{"formula": "stibnite Sb2S3", "sg": "Pnma, orthorhombic", "case": "P substituting for Sb (PSb), substitutional on Wyckoff letter c (multiplicity 4), sulfur coordination number 6, mean neighbour distance 2.84 Å", "xc": "r2SCAN+rVV10 with HSE06 band edges", "remark": "a lower state may be missing", "transition level ε(+2/0) measured from the VBM [eV]": 0.52, "transition level ε(+2/0) measured down from the CBM [eV]": 1.31, "transition level ε(0/-2) measured from the VBM [eV]": 1.50, "transition level ε(0/-2) measured down from the CBM [eV]": 0.32}
{"formula": "diamond cubic Si", "case": "S-Te pair (SSi–TeSi), total spin moment of 0 μB in the +2 charge state and 1 μB in the +1 charge state", "xc": "HISS", "remark": "this method missed its lab check", "transition level ε(+2/+1) measured from the VBM [eV]": 1.09, "transition level ε(+2/+1) measured down from the CBM [eV]": 0.33}
{"formula": "rutile GeO2", "case": "Fe substituting for Ge (FeGe), N↑ − N↓ equivalent to 4 μB at q = 0 and 5 μB at q = -1, higher-lying local minimum at q = 0", "xc": "DFT-r2SCAN", "remark": "a lower electronic state was found; this method missed its lab check", "transition level ε(0/-1) measured from the VBM [eV]": 0.83, "transition level ε(0/-1) measured down from the CBM [eV]": 1.67}
{"formula": "macedonite (PbTiO3)", "case": "Ca substituting for Ti (CaTi)", "xc": "r2SCAN with HSE06 band edges", "remark": "the host's gap is unsure; the carriers probably lie mostly on the host's atoms", "transition level ε(0/-2) measured from the VBM [eV]": 0.30, "transition level ε(0/-2) measured down from the CBM [eV]": 2.75}
{"formula": "hexagonal La2O3", "case": "N substituting for O (NO), N↑ − N↓ equivalent to 0 μB at q = +7 and 1 μB at q = +6, higher-lying local minimum at q = +6", "xc": "DD-r2SCAN", "remark": "it has rearranged away from the named sites; one charge is never the lowest (negative U); an unsure charge correction", "transition level ε(+7/+6) measured from the VBM [eV]": 4.09, "transition level ε(+7/+6) measured down from the CBM [eV]": 1.94}
{"formula": "HfZrO4", "sg": "P21, monoclinic", "case": "Ta substituting for Hf (TaHf), chemically ordered alloy", "xc": "r2SCAN with HSE06 band edges", "remark": "spin-orbit coupling matters here, and is left out; less sure for a partly filled d or f shell; an unsure finite-size correction; the carriers may be the host's own; a charge may not be stable; the host's gap may be too narrow; this method missed its lab check", "transition level ε(-3/-5) measured from the VBM [eV]": 5.25, "transition level ε(-3/-5) measured down from the CBM [eV]": 0.46}
{"formula": "zircon-type ZrSiO4", "case": "Pt substituting for Si (PtSi)", "xc": "r2SCAN with HSE06 band edges", "remark": "spin-orbit coupling matters here, and is left out; less sure for a partly filled d or f shell; a charge may not be stable; the host's gap may be too narrow", "transition level ε(-2/-3) measured from the VBM [eV]": 4.83, "transition level ε(-2/-3) measured down from the CBM [eV]": 1.62}
{"formula": "zinc-blende GaAs", "sg": "F-43m, cubic", "case": "Ga-vacancy pair (GaAs–VAs), N↑ − N↓ equivalent to 1 μB at q = -2 and 0 μB at q = -3, higher-lying local minimum at q = -2", "xc": "DFT-r2SCAN", "remark": "one charge is never the lowest (negative U); the same atoms are lower as another defect; this method missed its lab check", "transition level ε(-2/-3) measured from the VBM [eV]": 0.78, "transition level ε(-2/-3) measured down from the CBM [eV]": 0.17}
{"formula": "2H-AlN", "case": "P substituting for Al (PAl), N↑ − N↓ equivalent to 1 μB at q = +1 and 0 μB at q = 0, higher-lying local minimum at q = 0", "xc": "HISS", "remark": "one charge is never the lowest (negative U); this method missed its lab check", "transition level ε(+1/0) measured from the VBM [eV]": 3.97, "transition level ε(+1/0) measured down from the CBM [eV]": 2.65}
{"formula": "rutile SnO2", "case": "Tc substituting for Sn (TcSn), total spin moment of 2 μB in the +1 charge state and 3 μB in the 0 charge state", "xc": "HISS", "remark": "this method missed its lab check", "transition level ε(+1/0) measured from the VBM [eV]": 1.70, "transition level ε(+1/0) measured down from the CBM [eV]": 2.35}
{"formula": "zinc-blende InP", "sg": "F-43m, cubic", "case": "native In interstitial (In_i), lowest-energy configuration for each charge state", "xc": "DD-r2SCAN", "transition level ε(+2/+1) measured from the VBM [eV]": 0.88, "shift per unit pressure of the (+2/+1) defect level measured from the valence band edge, ET − EV [meV/GPa]": 0, "shift per unit pressure of the (+2/+1) trap depth measured from the conduction band edge, EC − ET [meV/GPa]": 87}
{"formula": "zinc-blende SiGe", "case": "vacancy-H pair (Vac_Si–H_i), ordered-alloy cell, N↑ − N↓ equivalent to 1 μB with defect charge 0 and 2 μB with defect charge -1", "xc": "DD-r2SCAN", "remark": "the spin is unsure", "transition level ε(0/-1) measured from the VBM [eV]": 0.41, "transition level ε(0/-1) measured down from the CBM [eV]": 0.69}